{"formula": "Sn(NMe2)4 adsorbed on bare Ru(0001)", "case": "adsorbed without dissociation, 0.99/nm²", "xc": "r2SCAN+rVV10", "remark": "partly dissociated, with a bond stretched by over 18%; at best metastable, as a reacted form is lower in r2SCAN+rVV10", "d_min(Sn_ads-Ru_surf) [angstrom]": 2.78, "d_min(N_ads-Ru_surf) [angstrom]": 2.13, "largest Sn-N bond length change, adsorbed minus free molecule [angstrom]": 0.445, "largest C-H bond length change, adsorbed minus free molecule [angstrom]": 0.029}